Simulation summary

We ran r2SCAN meta-GGA on the (101) face of LaPd₂Ge₂ (I4/mmm, No. 139) (terminated by half a layer of La over Pd) and found that its specific surface energy is 1.26 J m-2.

We ran r2SCAN with HSE06 band edges on interstitial N in Na2Li(NH2)3 (P42/m) (in equilibrium with the phases into which the crystal would decompose) and found that its formation energy E_f of the defect with charge +1 for a Fermi level at the top of the valence band is 1.06 eV, its formation energy E_f of the defect with charge 0 for a Fermi level at the top of the valence band is 2.43 eV, its formation energy E_f of the defect with charge -1 for a Fermi level at the top of the valence band is 5.89 eV and its formation energy E_f of the defect with charge -3 for a Fermi level at the top of the valence band is 14.76 eV.

We ran r2SCAN meta-GGA on the (001) face of BiNbO₄ (bismuth niobate) (P1̄, No. 2) (terminated by O over Bi, from the bulk band edges) and found that its conduction band minimum below the vacuum level is 3.83 eV.

We ran r2SCAN with HSE06 band edges on an oxygen interstitial in Al₄GeO₈ (C2/m, No. 12) and found that its (0/+) donor level above the valence band is 1.33 eV, its (0/+) donor level below the conduction band is 4.61 eV, its (-/0) acceptor level above the valence band is 2.48 eV, its (-/0) acceptor level below the conduction band is 3.47 eV, its (2-/-) double acceptor level above the valence band is 3.08 eV and its (2-/-) double acceptor level below the conduction band is 2.87 eV.

When the (010) face of K₃Co₂F₇ (C2, No. 5) (terminated by K₃Co₂F₇ over K₃Co₂F₇) is calculated with r2SCAN+U, the calculated forbidden gap width at the crystal surface is 3.57 eV.

When carbon incorporated on the aluminum sublattice next to magnesium incorporated on the aluminum sublattice in α-alumina is calculated with PBE0, the pairing energy (> 0 is attractive) for C_Al²⁺ + Mg_Al⁺ -> (C_Al–Mg_Al)³⁺ is 0.87 eV, the pairing energy (> 0 is attractive) for C_Al²⁺ + Mg_Al⁰ -> (C_Al–Mg_Al)²⁺ is 1.08 eV, the pairing energy (> 0 is attractive) for C_Al⁺ + Mg_Al⁰ -> (C_Al–Mg_Al)⁺ is 1.12 eV, the pairing energy (> 0 is attractive) for C_Al⁺ + Mg_Al⁻ -> (C_Al–Mg_Al)⁰ is 0.82 eV, the pairing energy (> 0 is attractive) for C_Al⁰ + Mg_Al⁻ -> (C_Al–Mg_Al)⁻ is 0.36 eV and the pairing energy (> 0 is attractive) for C_Al⁻ + Mg_Al⁻ -> (C_Al–Mg_Al)²⁻ is -0.06 eV.

We ran r2SCAN with HSE06 band edges on europium incorporated on the antimony sublattice in valentinite (antimony trioxide) (remark: further charges may be stable) and found that its emission linewidth at 300 K for electron capture by the 0 charge state is 0.47 eV.

When lithium incorporated on the cadmium sublattice in chalcopyrite cadmium silicon arsenide (at the chemical potential limit most favorable to the defect) is calculated with r2SCAN with HSE06 band edges, the formation energy E_f of the defect with charge 0 for a Fermi level at the top of the valence band is 0.76 eV and the formation energy E_f of the defect with charge -1 for a Fermi level at the top of the valence band is 0.78 eV.

We ran r2SCAN+rVV10 with HSE06 band edges on fluorine incorporated on the selenium sublattice in Ba₂SiSe₄ (P2₁/m, No. 11) (Wyckoff position 4f (0.01, 0.51, 0.28), growth conditions most favorable for the defect) and found that its ΔHf (EF = E_VBM + Eg/2) is 0.88 eV.

When silicon incorporated on the boron sublattice in NaBH₄ (sodium borohydride) (P4₂/nmc, No. 137) is calculated with DD-RSH-CAM (remark: further charges may be stable), the (-/+) transition level above the valence band is 6.72 eV and the (-/+) transition level below the conduction band is 3.22 eV.

When the interchange of one Ta atom and one W atom in TaW (Fd3̄m, No. 227) (charge: 0) is calculated with r2SCAN meta-GGA, the close anti-site pair energy is -0.07 eV.

We ran r2SCAN+rVV10 with HSE06 band edges on a selenium-on-zinc antisite defect in ordered Mg₀.₅Zn₀.₅Se (Cm, No. 8) (Wyck. 2a, frac. coords. 0.75 0 0.25, most defect-favoring growth limit) (remark: further charges may be stable) and found that its ΔHf (EF = E_VBM + Eg/2) is 1.89 eV.